Computed values

compound & symmetry & system & method & remark & electron work function [eV] \\
\hline
C1 Ta2 (10$\bar{1}$0) surface & P$\bar{3}$1m, No. 162 & 17.1 Å thick film & DFT-r2SCAN & - & 3.48 \\
Al4 Cu1 Pd1 Sc2 (110) surface & Amm2, No. 38 & 8.8 Å thick film & DFT-r2SCAN & - & 4.35 \\
Nb1 Ta2 (100) surface & I4/mmm, No. 139 & 11.5 Å thick film & r²SCAN+SOC & - & 3.67 \\
As2 Fe4 Y1 (100) surface & P4$_2$/mnm, No. 136 & 3.6 Å thick film & PBEsol+SOC & - & 4.41 \\
Mn6 Pd1 Rh5 (010) surface & Cmmm, No. 65 & 6.4 Å thick film & DFT-r2SCAN & - & 4.56 \\
Ba1 In1 Rh2 (10$\bar{1}$0) surface & R$\bar{3}$m, No. 166 & 8.0 Å thick film & optB88-vdW & - & 3.44 \\
Ag3Zn3Ga2 & C2/m & (010) surface, 5.1 Å film & DFT-PBEsol & - & 4.20 \\
Al1 Au1 La1 (100) surface & Imm2, No. 44 & 6.9 Å thick film & DFT-r2SCAN & - & 3.44 \\
Ca1 La1 Zn1 (100) surface & I4mm, No. 107 & 3.6 Å thick film & DFT-PBEsol & - & 2.94 \\
Co1 Ni4 Pt5 (110) surface & P4/mmm, No. 123 & 7.6 Å thick film & DFT-HSE06 & doubtful & 4.79 \\
Ga1 Ge1 Nb4 (101) surface & P4/mcc, No. 124 & 8.0 Å thick film & DFT-r2SCAN & - & 3.91 \\
Hf1 N5 Zr5 (100) surface & C2/m, No. 12 & 9.6 Å thick film & DFT-r2SCAN & - & 2.95 \\